Ag3BaGa4PdSr [I212121, #24]
functional: HSE06 hybrid DFT
theoretical energy band gap: 0.0 eV

CdHg2Se2Te [Cmc21, #36]
functional: HSE06 hybrid DFT
theoretical E_g (direct): 0.448 eV
m_h* (harmonic average over directions): 0.170 m0

Ag3BaTe3 [R-3, #148]
functional: DFT (PBEsol)
electronic DOS in a window of about ±0.4 eV centered on the Fermi energy: 0.564 states/eV per atom

Cd3Zn2SeTe4 [R3m], (11-20) surface, 4.4 Å film
functional: r2SCAN meta-GGA
IP: 5.7 eV

TaMo3 [C2/m]
functional: HSE06 hybrid DFT
electronic DOS in a window of about ±0.2 eV centered on the Fermi energy: 0.352 states/eV per atom

F6MgMnRb2 [Fm-3m, #225], In on the Mg site, substitution level 1/4
functional: mBEEF
net spin magnetization integrated over the cell: 19 Bohr magnetons
maximum local spin moment: 4.655 Bohr magnetons

CoNi3Pt(11-20) surface [R3m, #160], slab thickness = 7.7 Å
functional: DFT-LDA
remark: doubtful: it includes the strain energy of another functional's geometry
surface energy: 2.9 J/m^2

C7Nb3Ta2V2 [R3m, #160], N on the C site (site 5 of 7), 14.3% N doping
functional: DFT (PBEsol)
electronic DOS in a window of about ±0.4 eV centered on the Fermi energy: 0.450 states/eV per atom

ordered Mo2As2.5P0.5 [Cm, #8]
functional: HSE06 hybrid DFT
ΔE_f: -0.4 eV/atom

YZr3(0001) surface [P63/mmc, #194], slab thickness = 10.4 Å
functional: r2SCAN meta-GGA
surface energy: 1.5 J/m^2

Bi2ClS4Sc(010) surface [C2/m, #12], slab thickness = 5.9 Å
functional: DFT (PBEsol)
surface energy: 0.8 J/m^2

Cu2LaNi(001) surface [P-1, #2], slab thickness = 12.0 Å
functional: HSE06 hybrid DFT
work function Φ: 3.7 eV